First-principles data

r2SCAN gives rhombohedral Ni3Al2Si2 (space group R-3m) a density of 5.51 g/cm^3, a cohesive energy of the solid of 4.85 eV per atom and a D(E_F) of 0.304 per eV per atom.
rev-vdW-DF2 predicts that Ta2Se (space group P4/nmm) has a density of 12.92 g/cm^3 and a D(E_F) of 0.651 per eV per atom.